With r2SCAN+U+rVV10, we obtain for MnGe5Cl12 (C2/m) a magnetic moment on the manganese atom of 4.50 Bohr magnetons.